First-principles data

Calculations on Li at an interstitial site neighboring a N atom occupying an O lattice site in monoclinic HfO2 (charge 0, on the O site with 4 Hf at 2.14 to 2.25 Å, atom: Li with 4 O at 1.82 to 2.15 Å, 1 N at 2.09 Å and 3 Hf at 2.40 to 2.81 Å, part of the defect) with r²SCAN yield a ground-state partial charge on lithium from Bader analysis of 0.82 e.

Calculations on the etch step *La + *OH + HCl(g) → *La-Cl + H2O(g) (HCl turning OH into H2O) on hydroxylated hexagonal La2O3(0001), with 10.0 OH per nm² (1.20 nm² cell) with r2SCAN+rVV10 (remark: the surface has many forms, and lower ones may exist; the surface is metastable, as it has a lower form) yield a post-reaction outward dipole of the simulation cell minus that of the pre-reaction surface (any gas-phase product excluded) of -0.21 e Å.

Calculations on an O atom (bonded to 1 Si at 1.63 Å, 1 Hf at 2.04 Å and 1 Ti at 2.07 Å; bonded to the added Si; 2.0 Å into the monoclinic HfO2(001) from the electrode's outer plane) at Si on Hf's site (2.9 Å into the monoclinic HfO2(001) from the electrode's outer plane) in a stack of metal-insulator-metal stack (monoclinic HfO2(001), Ti3AlC(001) electrodes) with r2SCAN ΔSCF (remark: atoms' shifts narrowly missed their lab check; one small model of the interface; the stack's own moments are left out; the shift's zero is unsure by a few tenths of an eV) yield an O 1s CLS vs. the average BE 3–5.5 Å from the metal in defect-free m-HfO2(001) of 0.27 eV.

Calculations on interstitial O neighboring a Hf atom occupying an Y lattice site in C-type Y2O3 (charge -1, C1 symmetry, local vibrational mode: the highest of 3, mainly a stretch of Hf-O) with PBEsol at r2SCAN's lattice (remark: its lab check passed, but had no case like this) yield a wave number within the harmonic approximation of 660 cm-1.

Calculations on a C atom (bonded to 3 H and N; C-N 1.47 Å; one of 7 alike) of intact adsorbed Mo(NMe2)4 on bare Mo(110) slab (coverage 0.89 per nm²) with r2SCAN ΔSCF on r2SCAN+rVV10 geometries (remark: not checked against measurements; partly dissociated, with a bond stretched by over 18%) yield a core-level C 1s binding-energy shift (relative to C bonded to 3 H and N in gaseous Mo(NMe2)4, after adding the adsorbate-free surface's work function) of -0.57 eV, an initial-state part of the C 1s shift (relative to C bonded to 3 H and N in gaseous Mo(NMe2)4, after adding the adsorbate-free surface's work function) of 1.80 eV and a final-state (screening) part of the C 1s shift (relative to C bonded to 3 H and N in gaseous Mo(NMe2)4, after adding the adsorbate-free surface's work function) of -2.37 eV.

With r2SCAN molecular dynamics, we obtain for one impact of a neutral 25 eV Xe atom on dimerized Si(100) (2×1) with a single H chemisorbed on every dimer atom (incident along the normal, on a line that passes 1.92 Å from Si 1.2 Å below the top and 0.14 Å from Si 2.5 Å below the top, slab at 0 K, depths below the host's highest atom, negative above it) (remark: one trajectory, not a mean) a projectile depth in the 63.9 fs snapshot of 0.22 Å, a projectile depth in the 68.3 fs snapshot of 0.42 Å, a projectile depth in the 162.4 fs snapshot of 2.97 Å, a projectile depth in the 279 fs snapshot of 3.69 Å, a projectile depth in the 404.4 fs snapshot of 3.03 Å and a projectile depth in the 571.6 fs snapshot of 2.24 Å.

With CCSD(T)//ωB97X-D3(BJ), we obtain for the protonolysis reaction SiCl3CH3(g) + HCl(g) → SiCl4(g) + CH4(g) a reaction enthalpy ΔHr (298 K) of -69.0 kJ mol⁻¹.

Calculations on an O atom (bonded to 1 In and 3 Zn; 3.45 Å from the defect) at interstitial H (charge -1; as a hydroxyl; nearest metals Zn at 2.4 Å, Zn at 2.4 Å, Zn at 2.4 Å, Zn at 2.4 Å and In at 2.5 Å) in indium zinc oxide (amorphous, 1 In per 2 Zn) with LAK on r2SCAN geometries (remark: such values missed their lab check; a learned potential made the glass; it may ionize in a larger cell; metals trap two of the electrons, and in HSE06 such forms are almost never as stable as charge +1) yield a nuclear quadrupole coupling constant C_Q of ¹⁷O of -3.66 MHz.

Calculations on a Sc atom occupying a Hf lattice site neighboring a C atom occupying an O lattice site in ordered Hf0.5Zr0.5O2 in Pc, no. 7 (polar orthorhombic phase, Hf and Zr in alternate (001) planes, charge +2, at a 3-fold site of O, C1 symmetry) with HSE06 at r2SCAN's lattice yield a length of the shortest C–O bond at the defect center of 1.354 Å.

With r2SCAN with HSE06 band edges, we obtain for an In atom occupying a Zn lattice site in ordered Mg0.125Zn0.875Se in F-43m, no. 216 (an ordered alloy, on the 4b site with 4 Se neighbours at a mean 2.47 Å, with the pure elements as reservoirs) (remark: not checked against measurements) a defect formation energy at mid-gap of 0.34 eV and an energetically most favorable charge state, Fermi level halfway between VBM and CBM of 1 e.

With r²SCAN, we obtain for a Ga atom (bonded to 4 O and 1 H; to 5 O without the defect; 1.74 Å from the defect) at an O vacancy holding one H (charge -1; as H on metal; the missing O was bonded to 1 In, 1 Ga and 1 Zn; nearest metals In at 1.9 Å, Ga at 2.0 Å, Zn at 2.4 Å, In at 2.5 Å and Ga at 3.0 Å) in In-Ga-Zn oxide (amorphous, 3:2:1 metal atomic ratio) (remark: not checked against measurements; a learned potential made the glass; it may ionize in a larger cell; metals trap two of the electrons, and in HSE06 such forms are almost never as stable as charge +1; includes a lasting rearrangement of the glass; without the cell's charged background, about 0.2 eV higher per unit of positive charge; with the core hole its sign may differ) an initial-state Ga 1s core-level binding energy shift relative to the Ga average in the defect-free film of 0.38 eV and an initial-state contribution to the Ga 1s binding energy shift, referenced to the same atom with no defect present of 0.55 eV.

Calculations on the aqueous cleavage of the Si-C bond of Si(OH)-CH2 at a corner of the cage Si4(CH2)6, whose other corners bear H (a cluster model of SiC) by water (3 further explicit waters, in pure water, dissociative path) with r2SCAN-D4/SMD//B3LYP-D4 (remark: this method missed its lab check; no saddle was found, so a constrained structure stands in for it) yield a relative free energy of TS2 at 25 °C (Si-O bond formation, separated reactants taken as zero) of 94.6 kJ mol⁻¹.

With r²SCAN, we obtain for an O atom (bonded to 3 In and 1 Zn; 3.13 Å from the defect) at interstitial H (charge -1; as a hydroxyl; nearest metals In at 2.5 Å, In at 2.5 Å, Zn at 2.5 Å, In at 2.6 Å and In at 2.7 Å) in amorphous In-Ga-Zn oxide (In:Ga:Zn = 5:1:3) (remark: such values missed their lab check; a learned potential made the glass; it may ionize in a larger cell; metals trap two of the electrons, and in HSE06 such forms are almost never as stable as charge +1; includes a lasting rearrangement of the glass) a nuclear quadrupole coupling constant C_Q of ¹⁷O of 1.91 MHz and a quadrupolar asymmetry of 0.81.

With CCSD(T) with measured sublimation enthalpies and rev-vdW-DF2's formation energy of the solid, we obtain for the reaction Ti(CH3)2Cp2(g) + 3/2 SiH3Cl(g) → TiSi(s) + 16/7 CpH(g) + 1/2 SiHCl3(g) + 2 H2(g) + 4/7 CH4(g) a heat of reaction at 298 K (ΔH) of 0.42 eV.

With RPBE on r2SCAN geometries, we obtain for vacancy-mediated migration of Pt in Si2 Zr1 in Cmcm, no. 63 (on Zr's site, paired with a vacancy of Zr, axes c < a < b, rich limits set by the pure elements or spontaneous vacancies, ignoring other compounds) (remark: the same calculation in r2SCAN missed its lab check; diffusion in real samples may be far faster) an activation energy of diffusion with equilibrium vacancies, Zr-rich of 6.26 eV and an activation energy of diffusion with equilibrium vacancies, Si-rich of 4.59 eV.

With r²SCAN, we obtain for a La atom occupying a Ta lattice site in N1 Ta1 in P-6m2, no. 187 (rich limits set by the pure elements or spontaneous vacancies, ignoring other compounds) (remark: not checked against measurements; a structure wasn't relaxed in its final electronic state; may not be converged with the cell's size) a defect formation energy of dissolved La, Ta-rich chemical potentials, bulk La reference of 4.92 eV and a defect formation energy of dissolved La, N-rich chemical potentials, bulk La reference of 2.26 eV.

Calculations on S diffusion along the coincidence interface of Ru(0001) with Si-terminated 3C-SiC(111) (matched at 4:3 surface cells, rotated by 30°, SiC strained by 1.4% and 1.4%) with r²SCAN (remark: this method missed its lab check; an idealized interface) yield a ΔE for moving the solute from its most stable bulk Ru site to the segregation site (negative = downhill) of -1.42 eV.

Calculations on the CO/β-Si3N4(10-10) adsorption system with site densities of 4.5 per nm² for NH2 and 4.5 per nm² for NH (coverage 0.76 per nm², intact) with HSE06-D3//r2SCAN+rVV10 (remark: not checked against measurements) yield an adsorption energy E_ads (negative = exothermic) of -0.24 eV.

With PBE0-D3(BJ)//ωB97X-D3(BJ), we obtain for the silyl-transfer reaction IrCl(CO)3 + Si2Cl6 → Ir(SiCl3)(CO)3 + SiCl4 in the gas phase (remark: not checked against measurements) a reaction enthalpy ΔHr (298 K) of -67.8 kJ mol⁻¹.

Calculations on BaTiO3 (perovskite, 8 f.u. cell, 1 Sr in place of Ba, 1 Zr in place of Ti) (one quasi-random cell, stress-free, space group R3m, pseudocubic axes a ≤ b ≤ c) with LDA (remark: the same calculation in PBEsol on the r2SCAN+rVV10 structure missed its lab check) yield a clamped-ion permittivity ε∞,a of 5.91, a relative permittivity at optical frequencies for E ∥ b of 5.91 and an ε∞ (E ∥ c) of 5.91.

Calculations on an Re atom inserted into amorphous Cu50Ta50 (relaxed from the largest voids, mean over sites) with RPBE on r2SCAN geometries (remark: not checked against measurements; a learned potential made the glass; other atoms move most in some hops) yield a solution energy at the transition state of the lowest-barrier hop (bulk Re reference) of 1.87 eV.

Calculations on a P-on-In antisite neighboring a Be atom occupying an In lattice site in In1 P1 (charge +1, Cs symmetry, local vibrational mode: the 4th highest of 14 found about its light atoms) with r²SCAN (remark: further local modes may be missing; the cell may be too small) yield a wave number within the harmonic approximation of 380 cm-1.

Calculations on C_i migration in Al1 N1 Ti2 in P63/mmc, no. 194 (at rest C takes a site of N and pushes that atom out, in the fastest direction, within the (001) plane, under 1 bar each of CH4 and H2, as if the solution stayed dilute and no compound formed) with RPBE + harmonic transition-state theory on rescaled r2SCAN geometries and vibrations (remark: not checked against measurements; the lowest interstitial has a host atom off its site, which may take a high barrier to reach; in the undisturbed crystal it would dissolve less, bind to vacancies more strongly and perhaps move faster; reaching this path from the most stable site may cost more; beyond the dilute limit, so only a formal value) yield a log₁₀[Φ/(atoms m⁻¹ s⁻¹)] at 800 °C of 12.1.

Calculations on CHOH adsorbed on the (111) surface of Rh precovered with 2.5 Me-amd per nm² (1.57 nm² cell, Me-amd: N,N'-dimethylacetamidinate) with optB88-vdW//rev-vdW-DF2 (remark: the same calculation in rev-vdW-DF2 missed its lab check on clean surfaces) yield an energy of formation from CH4(g), H2O(g) and H2(g) of 1.08 eV.

Calculations on a Ga atom (bonded to 5 O; 2.80 Å from the defect) at interstitial H (charge -1; as a hydroxyl; nearest metals Ga at 2.4 Å, Ga at 2.5 Å, Ga at 2.7 Å, Ga at 2.8 Å and In at 3.2 Å) in indium gallium oxide (amorphous, 1 In per 2 Ga) with r²SCAN (remark: not checked against measurements; a learned potential made the glass; it may ionize in a larger cell; metals trap two of the electrons, and in HSE06 such forms are almost never as stable as charge +1; without the cell's charged background, about 0.2 eV higher per unit of positive charge; with the core hole its sign may differ) yield an initial-state Ga 1s core-level binding energy shift relative to the Ga average in the defect-free film of -0.03 eV and an initial-state contribution to the Ga 1s binding energy shift, referenced to the same atom with no defect present of 0.13 eV.

With r²SCAN, we obtain for an O atom (bonded to 3 In and 1 Zn; 3.52 Å from the defect) at interstitial H (charge +1; as a hydroxyl; nearest metals Ga at 2.4 Å, In at 2.6 Å, In at 2.8 Å, In at 2.9 Å and Zn at 3.2 Å) in amorphous In-Ga-Zn oxide (In:Ga:Zn = 10:1:1) (remark: such values missed their lab check; a learned potential made the glass; includes a lasting rearrangement of the glass) a nuclear quadrupole coupling constant C_Q of ¹⁷O of -2.32 MHz and a quadrupolar asymmetry of 0.87.

Calculations on a Ga atom (bonded to 5 O; 3.22 Å from the defect) at interstitial H (charge -1; as a hydroxyl; nearest metals Ga at 2.5 Å, In at 2.7 Å, Ga at 2.9 Å, In at 2.9 Å and Ga at 3.1 Å) in In-Ga-Zn oxide (amorphous, 2:3:1 metal atomic ratio) with HSE06 on r2SCAN geometries (remark: such values missed their lab check; a learned potential made the glass; metals trap two of the electrons, and in HSE06 such forms are almost never as stable as charge +1) yield a ⁷¹Ga C_Q of 14.3 MHz.

With GGA-PBEsol, we obtain for the band of the Al-O stretch of O bonded to Al, C and Ga (mixed with the skeletal bend at O bonded to Al, C and Ga; one mode per cell) at the reacting site after the step O-AlMe(OiPr)* + H2O → O-Al(OH)(OiPr)* + CH4 (earlier: AlMe2(OiPr) monomer binds at O-H and loses Me as CH4) on InGaZnO4 (amorphous, surface OH: 6.9 nm⁻²) (1.2 nm² cell) (remark: not checked against measurements; one small patch, and a learned potential made the glass; the product may have lower forms) a surface-normal component of the infrared intensity per cell of 3.5 km/mol.

With HSE06 on r2SCAN geometries, we obtain for an O atom (bonded to 3 In; to 4 In without the defect; 2.94 Å from the defect) at an O vacancy (charge +2; the missing O was bonded to 2 In and 1 Zn; nearest metals Zn at 2.3 Å, In at 2.5 Å, In at 2.9 Å, Zn at 3.2 Å and In at 3.2 Å) in indium zinc oxide (amorphous, 5 In per 1 Zn) (remark: such values missed their lab check; a learned potential made the glass) a nuclear quadrupole coupling constant C_Q of ¹⁷O of 4.60 MHz.

With GGA-PBEsol, we obtain for random substitution of aluminum by chlorine in Al3 Sc1 in Pm-3m, no. 221 (5.8 per 100 lattice sites, or 8% of the Al sites) (remark: many defects may have changed form on relaxing) a mass per unit volume of 3.06 g/cm³ and a volume change relative to the perfect crystal with the same number of lattice sites (uncertainty at least 0.5 percentage points) of 2.5 %.

With HISS, we obtain for interstitial H in amorphous In2O3 (in cells of 150 atoms) (mean over samples, Fermi level at the conduction band minimum, against ½H2) (remark: a learned potential made the glass; not checked against measurements) a ΔEf of the most stable configuration among the sites, q = +1 of -1.43 eV and a ΔEf(q = -1) at the lowest-energy site, with q = -1 limited to the hydride of 0.83 eV.

Calculations on an O atom occupying an As lattice site neighboring a N atom occupying an As lattice site in As1 Ga1 (charge 0, spin 1/2, about Cs symmetry, nucleus: As with 4 Ga at 2.45 to 2.48 Å, 5.65 Å from the atom with the most spin) with HSE06 (remark: this charge is never the stable one) yield a ⁷⁵As nuclear quadrupole coupling constant of 16.7 MHz, a η_EFG of 0.12, a spin-up minus spin-down electron count in the atom's Voronoi cell of 0.015 electrons, a s contribution to the site's PAW-sphere spin magnetisation of 0.001 electrons and a site-projected net spin of p character (PAW sphere) of 0.008 electrons.